1. FeCo2Sn (P4/mmm), +1.6% biaxial strain in the (001) plane: GGA-PBEsol N(E) within ~0.2 eV of EF 0.825 states/eV per atom, avg. Fermi velocity vF 2.569 10⁵ m/s, spin polarisation in the vicinity of the Fermi level -51.71 %, largest local spin magnetic moment μ_spin 2.834 μB, strain energy 1.594 meV/atom, average in-plane normal stress (+ tensile, − compressive) 1.793 GPa
2. Sn2Ge3C (Cm): GGA-PBEsol atomic volume 22 Å³ per atom